DFT results

cubic GaAs, gallium-hydrogen pair (Ga_As–H_i), charge 0, spin 1/2, about Cs symmetry, nucleus: Ga with 4 As at 2.45 to 2.46 Å, 6.08 Å from the atom with the most spin / DD-PBE0 on HSE06 geometries / site spin magnetisation (Voronoi-cell integration) 0.022 electrons
beta-Si3N4, carbon-magnesium pair (C_N–Mg_Si), charge 0, spin 1/2, on the N site with 3 Si at a mean 1.73 Å, about C1 symmetry, nucleus: Si with 3 N at 1.71 to 1.73 Å and 1 C at 1.91 Å, 1.91 Å from the atom with the most spin, the lower in isotropic coupling's size of 2 such / PBEsol on HSE06 geometries / site spin magnetisation (Voronoi-cell integration) 0.008 electrons